Simulation summary

formula  space group  case  functional  remark  result
Pd7 Pt2(11-20) surface  P-31m  7.1 Å thick film  MACE-MPA-0 (machine-learned potential)  -  surface energy γ 1.64 J/m²
gamma-zirconium monohydride  -  -  WC  -  density of states within about 0.2 eV of the Fermi energy 0.546 states/eV per atom
S4 Sn1 Zr1  Pmc2_1  -  rVV10  -  Voigt–Reuss–Hill shear modulus 17.92 GPa; aggregate Young's modulus Y (VRH) 46.01 GPa; ν_VRH 0.284
1T-titanium disulphide  -  substitutional Lu on the Ti site, substitution level 1/9  PBEsol+DMFT  -  maximum PM-phase persistent d-shell moment 0.015 μ_B; max. instantaneous d moment 1.442 μ_B
Ge2 Mn3 Si1 Zr3  P-62m  -  LDA  -  density of states within about 0.2 eV of the Fermi energy 0.684 states/eV per atom; spin polarization near EF 16.51 %; largest atomic spin magnetic moment 2.759 μ_B
Hf1 Nb2 O9 Sr3  P4/mmm  neutral vacant Sr site (site 1 of 2), 30 atoms per supercell  r²SCAN  -  density of states within about 0.4 eV of the Fermi energy 0.181 states/eV per atom
Cu2 Ni2 Ru1(10-11) surface  R-3m  8.8 Å thick film  WC  doubtful: it includes the strain energy of another functional's geometry  surface energy γ 2.68 J/m²
HfCoSi  I4/mmm  (100) surface, 9.2 Å film  r²SCAN  -  density of states within about 0.2 eV of the Fermi energy 0.684 states/eV per atom
Ca1 Ga2 Pt2  P4/nmm  neutral Ga-on-Ca antisite, 30 atoms per supercell  r²SCAN  -  density of states within about 0.4 eV of the Fermi energy 0.362 states/eV per atom
Ga5 In1 Se5 Te1  Cm  -  HSE06+D3  -  average spacing between adjacent layers 8.380 Å
Ag6 Ge1 O8 S1  I4_1/amd  substitutional Te on the Ag site (5-fold site), substitution level 1/12  PBEsol  -  net spin magnetization integrated over the cell 0.932 μ_B; largest atomic spin magnetic moment 0.154 μ_B
Bi3AsSe2  C2/c  (010) surface, 13.8 Å film  r²SCAN  -  surface energy γ 0.16 J/m²
B2 Cr1 Mg2 Mn1 Y4  I4/mmm  -  MACE-MPA-0 (machine-learned potential)  -  V/N 21.3 Å^3/atom
Mo2 N4 Ru1 Ti1  P-3m1  substitutional S on the N site (next to 3 Mo and 3 Ru), substitution level 1/16  SG4  -  density of states within about 0.4 eV of the Fermi energy 0.615 states/eV per atom
Bi1 Sc6 Se3(100) surface  P2_1/m  10.0 Å thick film  rMS-RPBEl  doubtful: it includes the strain energy of another functional's geometry  surface energy γ 0.82 J/m²
Mg4RhNi  I422  (100) surface, 9.3 Å film  HSE06  doubtful: it includes the strain energy of another functional's geometry  surface energy γ 1.43 J/m²
Cd3 Hg3 Se1 Te5  P1  neutral vacant Hg site (next to 4 Te), supercell size: 24 atoms, reference: pure elements  PBEsol  -  formation enthalpy 1.66 eV
Fe1 Pd1 Pt4  -  (101) film, approx. thickness 11 Å, Ni instead of the outermost Pt  r²SCAN  -  density of states within about 0.2 eV of the Fermi energy 0.825 states/eV per atom; spin polarization near EF -38.74 %; largest atomic spin magnetic moment 3.411 μ_B
Mg1 Rh6 Si4  P-6m2  -  HSEsol  -  density of states within about 0.4 eV of the Fermi energy 0.266 states/eV per atom
Al2 As3 Ga3 Sb2  C2  substitutional Ge on the As site (next to 4 Al), substitution level 1/9  LDA  doubtful: it includes the strain energy of another functional's geometry  energy of substitution 1.34 eV
O4 Ti1 W1  I-4m2  -  PBEsol  -  formation energy from the elements -2.47 eV per atom
F16 Ge1 Si1 Sr4  C2/m  -  PBEsol  -  effective mass of electrons 0.82 m_e
Mg1 Rh4 Sb2 Y1  R-3m  -  HSEsol  -  computed band gap Eg 0.00 eV
Ga4 Ni3 Sr3(11-20) surface  R3m  10.3 Å thick film  r2SCAN+rVV10  -  density of states within about 0.2 eV of the Fermi energy 0.694 states/eV per atom